[DFT (PBEsol)] A-La2O3, silicon substituting for oxygen (6-fold site), x_Si = 5.56% (remark: doubtful: two programs disagree under PBEsol): maximum site-projected spin moment = 0.812 Bohr magnetons
[r2SCAN+D3(BJ)] trigonal Sb2Te3 [P-3m1], free-standing 2D crystal, 3 ML: theoretical VBM–CBM gap = 0.56 eV [lab value: bulk Sb2Te3 (phase not stated): band gap = 0.3 eV (thermal gap, slowly crystallized samples; zero gap also reported)]
[HSE06 hybrid DFT] monoclinic BrCl4Na5 (110) [C2/m], d_slab = 11.4 Å: electron affinity (EA) = 1.74 eV
[HSE06 hybrid DFT] Fe2CoB2 [P4/mbm], (101) surface, 6.3 Å film: net magnetic moment μ = 1.40 μB per atom
[DFT (PBEsol)] rhombohedral Mg-Au-Zn compound Mg4AuZn3 (10-10) [R-3m], d_slab = 6.6 Å: DOS within ~0.2 eV of E_F = 0.398 states/eV per atom
[r2SCAN meta-GGA] rhombohedral Mg-Pt-Ag compound Mg4Pt2Ag (0001) [R-3m], d_slab = 14.2 Å: specific surface energy = 0.98 J m⁻²
[r2SCAN meta-GGA] monoclinic Fe-Ni compound Fe3Ni8 [C2/m]: lattice parameter a = 7.880 Å, unit-cell parameter b = 3.488 Å, lattice parameter c = 9.023 Å, theoretical density = 8.849 g/cc, average nearest-neighbour interatomic distance = 2.464 Å, cell angle beta (conventional cell) = 105.4 deg
[DFT (PBEsol)] tetragonal As2SiSr (110) [I-42d], d_slab = 5.0 Å: theoretical lowest direct band-gap energy E_dir = 1.296 eV
[optB88-vdW] monoclinic As4In6NP [Pm]: theoretical HOMO-LUMO gap = 0.000 eV
[DFT (PBEsol)] CaAlAsO [P63mc]: theoretical largest energy gap near the Fermi level = 2.027 eV, theoretical HOMO-LUMO gap = 2.027 eV
[HSE06 hybrid DFT] Hf2Zr2NbN5 [Imm2], (010) surface, 6.8 Å film (remark: doubtful): DOS within ~0.2 eV of E_F = 0.256 states/eV per atom
[AM05] La2Pt4Al3Si [P-4m2], Au substituting for Pt (site 1 of 3), 1 in 16 (remark: doubtful: it includes the strain energy of another functional's geometry): ΔE_sub = 0.83 eV